DFT-PBEsol predicts that Pb$_6$Te$_5$I$_2$ (P1, no. 1) has a density of 7.53 g/cm³.